{"compound": "orthorhombic MgBeSiO4", "space_group": "Cmcm", "method": "r2SCAN meta-GGA", "high-frequency dielectric constant ε∞ (r2SCAN)": 2.86}
{"compound": "LuAu3Ga2O6", "space_group": "P63/mcm", "method": "r2SCAN meta-GGA", "shear modulus [GPa]": 48, "Young's modulus (Y) [GPa]": 131}
{"compound": "rhombohedral In3SeS3", "space_group": "R3m", "method": "r2SCAN+rVV10", "magnetic moment per atom [μ_B/atom]": 0.00}
{"compound": "(311) monoclinic Y4ZrRu2N surface", "space_group": "C2/c", "method": "r2SCAN meta-GGA", "surface energy γ [J m-2]": 1.40}
{"compound": "hexagonal V5Ge3", "space_group": "P63/mcm", "method": "r2SCAN meta-GGA", "formation enthalpy [eV atom⁻¹]": -0.38, "measured": "V5Ge3 (tetragonal, I4/mcm): formation enthalpy -331.8 kJ/mol (298 K)"}
{"compound": "orthorhombic Cs2ZnSF2", "space_group": "Pnma", "method": "HSE06 hybrid DFT", "calculated band gap Eg [eV]": 4.16}
{"compound": "orthorhombic LiMgTaO3", "space_group": "Imm2", "method": "r2SCAN+rVV10, for the best-conducting or the mean polarisation", "photon energy at which the interband ε2 reaches 1 for the best-conducting or the mean polarization [eV]": 0.33, "lowest plasmon resonance energy (max-conductivity or avg. polarization) [eV]": 2.79}
{"compound": "cubic Pt3Ga7", "space_group": "Im-3m", "method": "r2SCAN with the coupling to phonons", "r2SCAN Sommerfeld coefficient [mJ/(mol K²)]": 6.79}
{"compound": "(103) tetragonal NdPdSb2 surface", "space_group": "P4/nmm", "method": "r2SCAN meta-GGA", "work function Φ [eV]": 4.09}
{"compound": "monoclinic Hf5Zr2N2", "space_group": "C2/m", "method": "Eliashberg theory (on r2SCAN's linear response, with PBEsol's spin-orbit correction)", "ξ_clean (r²SCAN, incl. spin-orbit coupling correction, if any) [nm]": 27, "electron–phonon coupling constant times mean square phonon energy (r2SCAN, including any spin–orbit correction) [meV²]": 371, "logarithmic average phonon frequency ω_log in r2SCAN, including any spin-orbit correction [meV]": 13.8}
{"compound": "LiMgAgSi", "space_group": "F-43m", "method": "r2SCAN+rVV10", "average volume per atom [Å^3/atom]": 15.8}
{"compound": "Ba2BiTaO6", "space_group": "R-3", "method": "r2SCAN meta-GGA", "formation enthalpy [eV atom⁻¹]": -2.77}
{"compound": "cubic PbPtS", "space_group": "P213", "method": "HSE06 hybrid DFT", "calculated smallest direct gap [eV]": 0.67}
{"compound": "(210) cubic ScRu2Sb surface", "space_group": "Fm-3m", "method": "DFT (PBEsol)", "work function Φ [eV]": 3.83}
{"compound": "monoclinic Sr2ZrNbO6", "space_group": "C2/m", "method": "r2SCAN, from the Fermi surface", "average plasma frequency ωp [eV]": 3.26}
{"compound": "Cs7Li4TlTa4O16", "space_group": "P1", "method": "r2SCANh", "high-frequency dielectric constant": 2.89, "lowest optical phonon frequency ω_opt(Γ) [cm⁻¹]": 17, "ω_max(Γ) with LO–TO splitting [cm⁻¹]": 887}
{"compound": "(10-12) hexagonal InAlO3 surface", "space_group": "P63/mmc", "method": "r2SCAN+rVV10", "surface energy γ [J m-2]": 1.69}
{"compound": "spinel MgRh2O4", "space_group": "Fd-3m", "method": "r2SCAN meta-GGA", "formation enthalpy [eV atom⁻¹]": -1.51}
{"compound": "Zn2ZrTiN4", "space_group": "Pmc21", "method": "r2SCAN meta-GGA", "bulk modulus [GPa]": 159}
{"compound": "trigonal LaAlTeO6", "space_group": "P312", "system": "temperature: 300", "method": "r2SCAN meta-GGA", "κL,c(300 K) from DFT (r2SCAN) + phonon BTE [W/mK]": 7.14}
{"compound": "hexagonal GaAlO3", "space_group": "P63/mmc", "system": "temperature: 300, grain: 20, mass of: Al, mass: 69.7", "method": "Boltzmann equation in r2SCAN, with Al's mass set to 69.7", "mean phonon thermal conductivity κph for 20 nm grains at 300 K from the Boltzmann transport equation with r2SCAN force constants and an altered mass for one atomic species [W/mK]": 6.25}
{"compound": "cubic perovskite RbTaO3", "method": "r2SCAN meta-GGA", "shear modulus [GPa]": 138, "Young's modulus (Y) [GPa]": 339}
{"compound": "monoclinic CuAuSiTe3", "space_group": "Cm", "method": "r2SCAN meta-GGA", "D_calc [g/cm3]": 6.70, "ΔE vs. competing phases [meV atom⁻¹]": 75, "cohesive energy of the solid [eV atom⁻¹]": 3.18}
{"compound": "rhombohedral TiSnCl6", "space_group": "R3", "method": "r2SCAN+rVV10", "formation enthalpy [eV atom⁻¹]": -1.60}
{"compound": "Pb3Bi2Te6", "space_group": "Fddd", "method": "r2SCAN, of the electrons alone, at long wavelengths", "birefringence": 0.522, "optical refractive index": 5.645}
{"compound": "trigonal Ba2LaAs2Cl", "space_group": "P-3m1", "method": "DFT (PBEsol)", "shear modulus [GPa]": 22, "Young's modulus (Y) [GPa]": 56}
{"compound": "orthorhombic Cs2TlAs7", "space_group": "P212121", "method": "r2SCAN+rVV10", "formation enthalpy [eV atom⁻¹]": -0.34}
{"compound": "TiRu2Te", "space_group": "Fm-3m", "method": "r2SCAN meta-GGA", "bulk modulus [GPa]": 189}
{"compound": "cubic V6GeAs", "space_group": "Pm-3", "method": "r2SCAN meta-GGA", "magnetic moment per atom [μ_B/atom]": 0.00}
{"compound": "orthorhombic Pt5Si3", "space_group": "Imm2", "method": "r2SCAN meta-GGA", "D_calc [g/cm3]": 13.24, "cohesive energy of the solid [eV atom⁻¹]": 5.98, "total DOS at the Fermi energy [per eV per atom]": 0.229}
{"compound": "monoclinic Hf5TaC6", "space_group": "C2/m", "method": "linear response in r2SCAN", "electron-phonon coupling parameter λel-ph": 0.31}
{"compound": "hexagonal Li4Cu3", "space_group": "P6/mmm", "system": "spin-orbit: if heavy", "method": "r2SCAN meta-GGA", "logarithmic average phonon frequency ω_log in r2SCAN, including any spin-orbit correction [meV]": 15.4, "London magnetic penetration depth of the defect-free crystal (r2SCAN plus any SOC correction) [nm]": 34, "ξ_clean (r²SCAN, incl. spin-orbit coupling correction, if any) [nm]": 6602, "electron–phonon coupling constant times mean square phonon energy (r2SCAN, including any spin–orbit correction) [meV²]": 196}